Calculated properties

Q: What does r²SCAN+SOC give for Ga3NPSb(11-20) surface (P3m1, no. 156) (film thickness 3.7 Å)?
A: The specific surface energy is 0.15 J m⁻².

Q: What does DFT (r2SCAN) give for CrN3Zr2(010) surface (Immm, no. 71) (film thickness 6.7 Å) (remark: doubtful)?
A: The specific surface energy is 1.36 J m⁻².

Q: What does MACE-MPA-0 (machine-learned potential) give for CrIr5(010) surface (Cmmm, no. 65) (film thickness 17.0 Å)?
A: The specific surface energy is 2.63 J m⁻².

Q: What does hybrid DFT (HSE06) give for CrHf2Rh(110) surface (P4/mmm, no. 123) (film thickness 4.5 Å) (remark: doubtful: it includes the strain energy of another functional's geometry)?
A: The specific surface energy is 1.64 J m⁻².

Task: estimate the MACE-MPA-0 (machine-learned potential) result for Al4CuNi2(11-20) surface (R-3m, no. 166) (film thickness 4.1 Å).
Answer: specific surface energy 1.40 J m⁻²

Q: What does DFT (PBEsol) give for the (100) surface of AlSnS2 (I4/mcm) (7.8 Å film)?
A: The specific surface energy is 0.14 J m⁻².

Task: estimate the DFT (PBEsol) result for AlO3Si(10-10) surface (P-31m, no. 162) (film thickness 8.2 Å).
Answer: specific surface energy 1.46 J m⁻²

Task: estimate the DFT (r2SCAN) result for the (100) surface of YCuSb2 (P4/nmm) (4.3 Å film).
Answer: specific surface energy 0.75 J m⁻²